1. Zr2Ni6Al in P-3m1: r²SCAN mean Bader basin volume V_Bader of Zr 13.4 Å^3, mean Bader basin volume V_Bader of Ni 14.4 Å^3, mean Bader basin volume V_Bader of Al 6.3 Å^3
2. Mg2Ni3Rh in P63/mmc: r²SCAN mean Bader basin volume V_Bader of Mg 5.6 Å^3, mean Bader basin volume V_Bader of Ni 15.7 Å^3, mean Bader basin volume V_Bader of Rh 22.4 Å^3
3. La2AgZn3Ge4 in P-4m2: r²SCAN mean Bader basin volume V_Bader of La 22.8 Å^3, mean Bader basin volume V_Bader of Ag 20.2 Å^3, mean Bader basin volume V_Bader of Zn 15.5 Å^3, mean Bader basin volume V_Bader of Ge 22.3 Å^3
4. Fr2TlCl3 in R-3c: r2SCAN+rVV10 mean Bader basin volume V_Bader of Fr 42.2 Å^3, mean Bader basin volume V_Bader of Tl 34.9 Å^3, mean Bader basin volume V_Bader of Cl 36.9 Å^3
5. Hg3SeS in P21/m: r2SCAN+rVV10 mean Bader basin volume V_Bader of Hg 27.2 Å^3, mean Bader basin volume V_Bader of Se 31.0 Å^3, mean Bader basin volume V_Bader of S 25.1 Å^3
6. SrPtAgGa2 in P4/nmm: r²SCAN mean Bader basin volume V_Bader of Sr 18.6 Å^3, mean Bader basin volume V_Bader of Pt 27.8 Å^3, mean Bader basin volume V_Bader of Ag 23.1 Å^3, mean Bader basin volume V_Bader of Ga 17.2 Å^3
7. La2RuIr3As4 in P-4m2: r²SCAN mean Bader basin volume V_Bader of La 20.2 Å^3, mean Bader basin volume V_Bader of Ru 18.2 Å^3, mean Bader basin volume V_Bader of Ir 20.6 Å^3, mean Bader basin volume V_Bader of As 16.4 Å^3
8. Rb2AgCdCl5 in Cmc21: r2SCAN+rVV10 mean Bader basin volume V_Bader of Rb 26.5 Å^3, mean Bader basin volume V_Bader of Ag 23.4 Å^3, mean Bader basin volume V_Bader of Cd 16.5 Å^3, mean Bader basin volume V_Bader of Cl 30.6 Å^3
9. La12ZrCo7 in R-3: r²SCAN mean Bader basin volume V_Bader of La 31.9 Å^3, mean Bader basin volume V_Bader of Zr 15.5 Å^3, mean Bader basin volume V_Bader of Co 22.9 Å^3
10. Y2SiS5 in P21/c: r²SCAN mean Bader basin volume V_Bader of Y 14.8 Å^3, mean Bader basin volume V_Bader of Si 5.5 Å^3, mean Bader basin volume V_Bader of S 26.8 Å^3
11. AsP3O9 in Cc: r²SCAN mean Bader basin volume V_Bader of As 12.3 Å^3, mean Bader basin volume V_Bader of P 2.9 Å^3, mean Bader basin volume V_Bader of O 16.1 Å^3
12. CoPdSb in P4/nmm: r²SCAN mean Bader basin volume V_Bader of Co 11.7 Å^3, mean Bader basin volume V_Bader of Pd 17.9 Å^3, mean Bader basin volume V_Bader of Sb 18.3 Å^3
13. NbPd9Au2 in P4/mmm: r²SCAN mean Bader basin volume V_Bader of Nb 12.4 Å^3, mean Bader basin volume V_Bader of Pd 15.4 Å^3, mean Bader basin volume V_Bader of Au 17.5 Å^3
14. CsNaSnF6 in P312: r²SCAN mean Bader basin volume V_Bader of Cs 37.9 Å^3, mean Bader basin volume V_Bader of Na 8.4 Å^3, mean Bader basin volume V_Bader of Sn 9.4 Å^3, mean Bader basin volume V_Bader of F 18.0 Å^3
15. C18H32CuN2O16 in P-1: r2SCAN+rVV10 mean Bader basin volume V_Bader of N 14.2 Å^3, mean Bader basin volume V_Bader of H 3.6 Å^3, mean Bader basin volume V_Bader of Cu 9.6 Å^3, mean Bader basin volume V_Bader of C 8.2 Å^3, mean Bader basin volume V_Bader of O 17.0 Å^3
16. YPt2Zn4 in P42/mnm: r²SCAN mean Bader basin volume V_Bader of Y 15.2 Å^3, mean Bader basin volume V_Bader of Pt 24.6 Å^3, mean Bader basin volume V_Bader of Zn 13.2 Å^3
17. Ru2GaB2 in I4/mmm: r²SCAN mean Bader basin volume V_Bader of Ru 14.6 Å^3, mean Bader basin volume V_Bader of Ga 11.3 Å^3, mean Bader basin volume V_Bader of B 6.7 Å^3
18. ordered In2Se0.5S2.5 in Pmmn: r2SCAN+rVV10 mean Bader basin volume V_Bader of In 17.2 Å^3, mean Bader basin volume V_Bader of Se 31.4 Å^3, mean Bader basin volume V_Bader of S 28.6 Å^3
19. CaPtCu in Imma: r²SCAN mean Bader basin volume V_Bader of Ca 12.9 Å^3, mean Bader basin volume V_Bader of Pt 24.3 Å^3, mean Bader basin volume V_Bader of Cu 15.2 Å^3
20. Sr4Pd5ZnP6 in Immm: r²SCAN mean Bader basin volume V_Bader of Sr 17.3 Å^3, mean Bader basin volume V_Bader of Pd 20.1 Å^3, mean Bader basin volume V_Bader of Zn 14.3 Å^3, mean Bader basin volume V_Bader of P 20.5 Å^3
21. ScRu2Si2 in I4/mmm: r²SCAN mean Bader basin volume V_Bader of Sc 11.5 Å^3, mean Bader basin volume V_Bader of Ru 20.0 Å^3, mean Bader basin volume V_Bader of Si 13.4 Å^3
22. Ba5InSi2 in I4/mcm: r²SCAN mean Bader basin volume V_Bader of Ba 35.5 Å^3, mean Bader basin volume V_Bader of In 67.7 Å^3, mean Bader basin volume V_Bader of Si 40.4 Å^3
23. YCuGeSe3 in Cmcm: r²SCAN mean Bader basin volume V_Bader of Y 14.8 Å^3, mean Bader basin volume V_Bader of Cu 13.2 Å^3, mean Bader basin volume V_Bader of Ge 21.2 Å^3, mean Bader basin volume V_Bader of Se 30.6 Å^3
24. IrV2S6 in P-1: r2SCAN+rVV10 mean Bader basin volume V_Bader of Ir 14.7 Å^3, mean Bader basin volume V_Bader of V 8.6 Å^3, mean Bader basin volume V_Bader of S 22.2 Å^3